- Ba3Ca2(PO4)3F (P63/m): DFT-r2SCAN Ba 5p PDOS per atom integrated over occupied states 5.9, DOS-weighted average of E − E_VBM over occupied Ba 5p states -9.83 eV, P 3p PDOS per atom integrated over occupied states 1.0, DOS-weighted average of E − E_VBM over occupied P 3p states -4.44 eV, O 2p PDOS per atom integrated over occupied states 5.2, DOS-weighted average of E − E_VBM over occupied O 2p states -2.20 eV
- CuCdCr4O8 (I-4m2): r2SCAN+U Cu 3d PDOS per atom integrated over occupied states 9.3, DOS-weighted average of E − E_VBM over occupied Cu 3d states -3.68 eV, Cd 4d PDOS per atom integrated over occupied states 9.9, DOS-weighted average of E − E_VBM over occupied Cd 4d states -7.14 eV, Cr 3d PDOS per atom integrated over occupied states 4.1, DOS-weighted average of E − E_VBM over occupied Cr 3d states -2.24 eV
- trigonal SrSnIrO6 (P-31c, trigonal): DFT-r2SCAN O 2p PDOS per atom integrated over occupied states 4.9, DOS-weighted average of E − E_VBM over occupied O 2p states -2.84 eV
- tetragonal Ba2SnAs2 (P4/mbm, tetragonal): r2SCAN+rVV10 As 4s PDOS per atom integrated over occupied states 1.8, occupied As 4s band centre relative to EF -10.86 eV, As 4p PDOS per atom integrated over occupied states 4.1, occupied As 4p band centre relative to EF -2.91 eV
- hexagonal BaAu6Sn4 (P-6, hexagonal): DFT-r2SCAN Ba 5p PDOS per atom integrated over occupied states 6.0, occupied Ba 5p band centre relative to EF -13.85 eV, Au 5d PDOS per atom integrated over occupied states 9.7, occupied Au 5d band centre relative to EF -4.68 eV, Sn 5s PDOS per atom integrated over occupied states 1.7, occupied Sn 5s band centre relative to EF -7.13 eV
- BiGaV2S6 (P21/m): r2SCAN+rVV10 Bi 6s PDOS per atom integrated over occupied states 1.9, DOS-weighted average of E − E_VBM over occupied Bi 6s states -10.77 eV, Bi 6p PDOS per atom integrated over occupied states 2.2, Ga 4s PDOS per atom integrated over occupied states 1.0, DOS-weighted average of E − E_VBM over occupied Ga 4s states -8.29 eV, Ga 4p PDOS per atom integrated over occupied states 1.7
- Zn(IO3)2·2H2O (P-1): r2SCAN+rVV10 O 2p PDOS per atom integrated over occupied states 5.0, DOS-weighted average of E − E_VBM over occupied O 2p states -2.74 eV
- cubic Ag3AuS2 (I4132, cubic): DFT-r2SCAN Ag 4d PDOS per atom integrated over occupied states 9.9, DOS-weighted average of E − E_VBM over occupied Ag 4d states -3.75 eV, Au 5d PDOS per atom integrated over occupied states 9.5, DOS-weighted average of E − E_VBM over occupied Au 5d states -4.00 eV, S 3p PDOS per atom integrated over occupied states 4.9, DOS-weighted average of E − E_VBM over occupied S 3p states -3.43 eV
- orthorhombic Cs2MgCl4 (Pnma, orthorhombic): r2SCAN+rVV10 Cs 5p PDOS per atom integrated over occupied states 6.0, DOS-weighted average of E − E_VBM over occupied Cs 5p states -5.76 eV, Cl 3p PDOS per atom integrated over occupied states 5.8, DOS-weighted average of E − E_VBM over occupied Cl 3p states -0.79 eV
- monoclinic Y4Sc2Zn3C3 (C2/c, monoclinic): DFT-r2SCAN Y 4d PDOS per atom integrated over occupied states 2.1, Sc 3d PDOS per atom integrated over occupied states 1.8, Zn 3d PDOS per atom integrated over occupied states 10, occupied Zn 3d band centre relative to EF -7.22 eV, C 2p PDOS per atom integrated over occupied states 3.4, occupied C 2p band centre relative to EF -2.06 eV
- orthorhombic Sc2PtAu (Amm2, orthorhombic): DFT-r2SCAN Sc 3d PDOS per atom integrated over occupied states 1.8, occupied Sc 3d band centre relative to EF -2.36 eV, Pt 5d PDOS per atom integrated over occupied states 9.1, occupied Pt 5d band centre relative to EF -3.44 eV, Au 5d PDOS per atom integrated over occupied states 9.6, occupied Au 5d band centre relative to EF -5.50 eV
- 6H-SrMnO3 (P63/mmc): r2SCAN+U Mn 3d PDOS per atom integrated over occupied states 4.8, DOS-weighted average of E − E_VBM over occupied Mn 3d states -4.07 eV, O 2p PDOS per atom integrated over occupied states 5.1, DOS-weighted average of E − E_VBM over occupied O 2p states -2.49 eV
- OsNF3 (Cmcm): r2SCAN+rVV10 Os 5d PDOS per atom integrated over occupied states 5.2, DOS-weighted average of E − E_VBM over occupied Os 5d states -5.15 eV, N 2p PDOS per atom integrated over occupied states 3.6, DOS-weighted average of E − E_VBM over occupied N 2p states -5.14 eV, F 2p PDOS per atom integrated over occupied states 5.5, DOS-weighted average of E − E_VBM over occupied F 2p states -4.48 eV
- rhombohedral Rb2MgVBr6 (R-3m, rhombohedral): r2SCAN+U+rVV10 Rb 4p PDOS per atom integrated over occupied states 6.0, DOS-weighted average of E − E_VBM over occupied Rb 4p states -10.62 eV, V 3d PDOS per atom integrated over occupied states 3.7, DOS-weighted average of E − E_VBM over occupied V 3d states -0.89 eV, Br 4p PDOS per atom integrated over occupied states 5.7, DOS-weighted average of E − E_VBM over occupied Br 4p states -2.75 eV
- tetragonal NaAg5Cl8 (I-4, tetragonal): r2SCAN+rVV10 Ag 4d PDOS per atom integrated over occupied states 9.7, occupied Ag 4d band centre relative to EF -2.56 eV, Cl 3p PDOS per atom integrated over occupied states 5.5, occupied Cl 3p band centre relative to EF -2.81 eV
- monoclinic Na2PbHf2Te6 (C2/m, monoclinic): r2SCAN+rVV10 Pb 6s PDOS per atom integrated over occupied states 1.9, DOS-weighted average of E − E_VBM over occupied Pb 6s states -7.26 eV, Pb 6p PDOS per atom integrated over occupied states 1.8, Hf 5d PDOS per atom integrated over occupied states 2.7, Te 5s PDOS per atom integrated over occupied states 1.8, DOS-weighted average of E − E_VBM over occupied Te 5s states -10.64 eV
- monoclinic SrBi(CO3)2 (C2/c, monoclinic): DFT-r2SCAN O 2p PDOS per atom integrated over occupied states 4.7, occupied O 2p band centre relative to EF -5.44 eV
- tetragonal Ti2CoPd9 (P4/mmm, tetragonal): DFT-r2SCAN Ti 3d PDOS per atom integrated over occupied states 2.6, occupied Ti 3d band centre relative to EF -2.55 eV, Co 3d PDOS per atom integrated over occupied states 7.5, occupied Co 3d band centre relative to EF -2.81 eV, Pd 4d PDOS per atom integrated over occupied states 9.3, occupied Pd 4d band centre relative to EF -3.01 eV
- rhombohedral Mg3Pd4Bi (R-3m, rhombohedral): DFT-r2SCAN Pd 4d PDOS per atom integrated over occupied states 9.6, occupied Pd 4d band centre relative to EF -3.09 eV, Bi 6s PDOS per atom integrated over occupied states 1.8, occupied Bi 6s band centre relative to EF -11.37 eV, Bi 6p PDOS per atom integrated over occupied states 3.7, occupied Bi 6p band centre relative to EF -3.79 eV
- orthorhombic La2Pt4In3 (Cmce, orthorhombic): DFT-r2SCAN In 5s PDOS per atom integrated over occupied states 1.1, occupied In 5s band centre relative to EF -6.28 eV, In 5p PDOS per atom integrated over occupied states 2.1, occupied In 5p band centre relative to EF -3.34 eV
- monoclinic BaMg3In9 (C2/m, monoclinic): DFT-r2SCAN Ba 5p PDOS per atom integrated over occupied states 6.0, occupied Ba 5p band centre relative to EF -14.24 eV, In 5s PDOS per atom integrated over occupied states 1.4, occupied In 5s band centre relative to EF -5.06 eV, In 5p PDOS per atom integrated over occupied states 2.2, occupied In 5p band centre relative to EF -3.14 eV
- monoclinic CaSb2F8 (C2/m, monoclinic): r2SCAN+rVV10 Sb 5s PDOS per atom integrated over occupied states 1.7, DOS-weighted average of E − E_VBM over occupied Sb 5s states -4.93 eV, Sb 5p PDOS per atom integrated over occupied states 1.1, DOS-weighted average of E − E_VBM over occupied Sb 5p states -3.88 eV, F 2p PDOS per atom integrated over occupied states 5.7, DOS-weighted average of E − E_VBM over occupied F 2p states -3.37 eV
- tetragonal BaPd2InSb (P4/nmm, tetragonal): DFT-r2SCAN Ba 5p PDOS per atom integrated over occupied states 6.0, occupied Ba 5p band centre relative to EF -13.43 eV, Pd 4d PDOS per atom integrated over occupied states 9.4, occupied Pd 4d band centre relative to EF -2.97 eV, In 5s PDOS per atom integrated over occupied states 1.3, occupied In 5s band centre relative to EF -5.42 eV
- tetragonal Ba2PdZn3Ga4 (P-4m2, tetragonal): DFT-r2SCAN Ga 4s PDOS per atom integrated over occupied states 1.5, occupied Ga 4s band centre relative to EF -6.00 eV, Ga 4p PDOS per atom integrated over occupied states 2.8, occupied Ga 4p band centre relative to EF -2.31 eV
- MnGeOTe (P21/m): DFT-r2SCAN O 2p PDOS per atom integrated over occupied states 4.9, DOS-weighted average of E − E_VBM over occupied O 2p states -5.13 eV, Te 5s PDOS per atom integrated over occupied states 1.8, DOS-weighted average of E − E_VBM over occupied Te 5s states -11.57 eV, Te 5p PDOS per atom integrated over occupied states 4.8, DOS-weighted average of E − E_VBM over occupied Te 5p states -3.04 eV
- monoclinic MgMn3TiO8 (C2/m, monoclinic): r2SCAN+U Mn 3d PDOS per atom integrated over occupied states 4.9, DOS-weighted average of E − E_VBM over occupied Mn 3d states -3.97 eV, Ti 3d PDOS per atom integrated over occupied states 1.9, DOS-weighted average of E − E_VBM over occupied Ti 3d states -4.42 eV, O 2p PDOS per atom integrated over occupied states 5.0, DOS-weighted average of E − E_VBM over occupied O 2p states -3.65 eV
- Hf2Zr2Ni2In5 (P2/m): DFT-r2SCAN Hf 5d PDOS per atom integrated over occupied states 3.1, occupied Hf 5d band centre relative to EF -2.58 eV, Zr 4d PDOS per atom integrated over occupied states 3.2, occupied Zr 4d band centre relative to EF -2.07 eV, Ni 3d PDOS per atom integrated over occupied states 8.8, occupied Ni 3d band centre relative to EF -2.66 eV
- trigonal InGaGeF6 (P3m1, trigonal): r2SCAN+rVV10 Ga 4p PDOS per atom integrated over occupied states 0.6, DOS-weighted average of E − E_VBM over occupied Ga 4p states -5.98 eV, Ge 4s PDOS per atom integrated over occupied states 1.7, DOS-weighted average of E − E_VBM over occupied Ge 4s states -5.20 eV, Ge 4p PDOS per atom integrated over occupied states 0.9, DOS-weighted average of E − E_VBM over occupied Ge 4p states -4.82 eV
- orthorhombic SmRu2CP (Cmcm, orthorhombic): DFT-r2SCAN Sm 5d PDOS per atom integrated over occupied states 2.2, Ru 4d PDOS per atom integrated over occupied states 7.2, occupied Ru 4d band centre relative to EF -3.24 eV, C 2p PDOS per atom integrated over occupied states 3.0, occupied C 2p band centre relative to EF -4.54 eV, P 3p PDOS per atom integrated over occupied states 3.5
- triclinic Mg4GaSn2 (P1, triclinic): DFT-r2SCAN Sn 5p PDOS per atom integrated over occupied states 3.6, occupied Sn 5p band centre relative to EF -2.61 eV
- orthorhombic Cs2Au2GeS4 (Fddd, orthorhombic): r2SCAN+rVV10 Cs 5p PDOS per atom integrated over occupied states 6.0, DOS-weighted average of E − E_VBM over occupied Cs 5p states -7.56 eV, Au 5d PDOS per atom integrated over occupied states 9.6, DOS-weighted average of E − E_VBM over occupied Au 5d states -2.63 eV, Ge 4s PDOS per atom integrated over occupied states 1.2, DOS-weighted average of E − E_VBM over occupied Ge 4s states -9.57 eV
- tetragonal Ba3Si4 (P42/mnm, tetragonal): DFT-r2SCAN Ba 5p PDOS per atom integrated over occupied states 6.0, DOS-weighted average of E − E_VBM over occupied Ba 5p states -13.80 eV, Si 3p PDOS per atom integrated over occupied states 3.4, DOS-weighted average of E − E_VBM over occupied Si 3p states -2.38 eV